We ran DFT (PBE) on Pb2FeNbO6 [P4/mmm] (same cell size and shape as Ba2FeNbO6) and found that its magnetic moment is 0.44 μB per atom.
We ran PET-OMat-S (machine-learned potential) on FeB [Pnma] (-2% biaxial strain in the (010) plane) and found that its energy relative to the unstrained cell is 8.351 meV/atom and its mean in-plane stress, positive in tension is -8.113 GPa.
We ran DFT (PBEsol) on GeSi7 [R3m] (under biaxial strain of +1.6% in the (0001) plane) and found that its lattice constant a is 3.923 Å, its lattice constant c is 37.53 Å, its density is 2.682 g/cm³, its mean distance to the nearest neighbour is 2.363 Å, its shortest distance from Si to its first shell of neighbours is 2.348 Å and its longest distance from Si to its first shell of neighbours is 2.403 Å.
When HgIn [R-3m] ((0001)-plane biaxial strain: -2.25%, cell clamped out of plane) is calculated with DFT (PBE), the density of states within about 0.2 eV of the Fermi level is 0.426 states/eV per atom, the mean Fermi velocity is 12.35 10⁵ m/s and the mean in-plane stress, positive in tension is -1.491 GPa.